Computed values

r2SCAN predicts that Cr<sub>2</sub>SbO<sub>3</sub>(BO<sub>3</sub>) (R3) has a net magnetization of 0.00 μB per atom.
r2SCAN gives LaCrOSe<sub>2</sub> (Pnma) (remark: the magnetic order is undecided) a net magnetization of 0.60 μB per atom.
r2SCAN predicts that CeNi<sub>3</sub>B<sub>2</sub> (P6/mmm) has a net magnetization of 0.21 μB per atom.
r2SCAN gives Cs3Sc2Sb3 (P-62m) a net magnetization of 0.00 μB per atom.
HSE06 gives LiCuO<sub>2</sub> (C2/m) a net magnetization of 0.00 μB per atom.
PBE predicts that Rb3Au3P2 (R-3m) has a net magnetization of 0.00 μB per atom.
r2SCAN predicts that Au<sub>3</sub>BO<sub>3</sub> (R-3c) has a net magnetization of 0.00 μB per atom.
r2SCAN+rVV10 gives GdFe<sub>2</sub>Si<sub>2</sub> (I4/mmm) a net magnetization of 2.41 μB per atom.
r2SCAN predicts that Nb<sub>2</sub>SCl<sub>3</sub> (C2/m) has a net magnetization of 0.00 μB per atom.
PBE gives inverse Heusler Fe<sub>2</sub>CoGa a net magnetization of 1.33 μB per atom. In the lab, Fe2CoGa (L2_1, Fm-3m) shows a saturation moment per atom of 1.27 μB.
r2SCAN gives CoMnVN<sub>3</sub> (Cm) a net magnetization of 0.00 μB per atom.
r2SCAN+rVV10 predicts that Tl2Ca4O5 (P-3m1) has a net magnetization of 0.00 μB per atom.